Crystal; Space group; Case; Method; ΔHf [eV atom⁻¹]; expt.
ScSiBi4; P-3, trigonal; -; r²SCAN+rVV10; -0.2; -
FePdSbO5; P-1, triclinic; -; r²SCAN+U+rVV10; -1.4; -
BeGa2Te2; I-4m2, tetragonal; -; r²SCAN+rVV10; -0.1; -
Sr3Sn; P6_3/m, hexagonal; -; DFT-r2SCAN; -0.5; -
ZnGaSnSb3; P2, monoclinic; ISPIN = 1; r²SCAN+rVV10; -0.1; -
Cs2Cm2O5; P2/m, monoclinic; -; DFT-r2SCAN; -2.4; -
Co2Pd3; R-3m, rhombohedral; -; DFT-r2SCAN; 0.1; -
AlWO2Cl4; C2/m; -; DFT-r2SCAN; -1.8; -
MnFeSe2; I-42d, tetragonal; -; DFT-r2SCAN; -0.6; -
Cu3GaO3; C2/m, monoclinic; -; DFT-r2SCAN; -1.0; -
Au2O3; Immm; no spin; DFT-r2SCAN; -0.1; Au2O3 (Fdd2): formation enthalpy = -12.98 kJ/mol (298 K)
MgTa2N4; P2/c; -; DFT-r2SCAN; -1.2; -
Nb4Si; P4/nbm, tetragonal; -; DFT-r2SCAN; -0.3; -
BiPtS3; P3, trigonal; -; r²SCAN+rVV10; -0.4; -
SrMg5Ge3; Cmcm, orthorhombic; -; DFT-r2SCAN; -0.4; -
Fe9Ti3O16; C2, monoclinic; -; r²SCAN+U; -2.1; -